Simulation summary

According to r²SCAN, the 24 In atoms in InGaZnO4 (amorphous) (pristine structure from quench run 2) (remark: not checked against measurements; a learned potential made the glass) has a site-averaged In 1s binding energy shift ΔEB neglecting final-state effects for the 12 atoms with a first coordination shell of 5 O, relative to the overall In average of 0.07 eV and a site-averaged In 1s binding energy shift ΔEB neglecting final-state effects for the 12 atoms with a first coordination shell of 6 O, relative to the overall In average of -0.07 eV.